Task: estimate the HSE06-D3//r2SCAN+rVV10 result for GaMe3 adsorbed on α-cristobalite SiO2(101) with 4.9 Si-CH3 per nm² (non-dissociative adsorption, θ = 0.61 nm⁻²) (remark: not checked against measurements).
Answer: binding energy to the surface (negative if bound) -0.47 eV